Simulation summary

GFN1-xTB (tight binding) predicts that CSi5N8 in #82 has a hole mass (harmonic mean over directions) of 2.339 m_e, a shear modulus (Hill average) of 113.8 GPa, a Young's modulus (Hill average) of 294.9 GPa, an elastic constant C11 of 344.9 GPa and an elastic constant C12 of 198.0 GPa.